Q: What does transition-state theory on r2SCAN+rVV10 (no better than guessing on published processes) give for the initial uptake of (benzene)(1,3-cyclohexadiene)ruthenium after the inhibitor acetylacetone (enol) (100 Pa; a layer with a one-molecule gap in each cell wherever it stays) on pristine Ru(0001) against a methylated amorphous SiO<sub>2</sub> model of SiOCH bearing 2.8 Si-CH<sub>3</sub> and 1.4 OH groups per nm² (precursor partial pressure 10 Pa) (remark: this method missed its lab check on sticking probabilities; first steps on ideal surfaces, not a film's selectivity; one patch of a glass that a learned potential made; the limits are for a further step that takes 1 s or no time; the slab may have a lower form; this approach missed its lab check on selectivity; uptake on Ru(0001) is rough; uptake on SiOCH may be too low)?
A: The lower limit of the common logarithm of the Ru(0001)-to-SiOCH uptake-rate ratio at 150 °C is 7.6, the lower limit of the common logarithm of the Ru(0001)-to-SiOCH uptake-rate ratio at 250 °C is 4.9, the lower limit of the common logarithm of the Ru(0001)-to-SiOCH uptake-rate ratio at 350 °C is 4.3, the upper bound on log10 of the uptake-rate ratio, Ru(0001) to SiOCH, at 150 °C is 12.4, the upper bound on log10 of the uptake-rate ratio, Ru(0001) to SiOCH, at 250 °C is 13.8 and the upper bound on log10 of the uptake-rate ratio, Ru(0001) to SiOCH, at 350 °C is 14.7.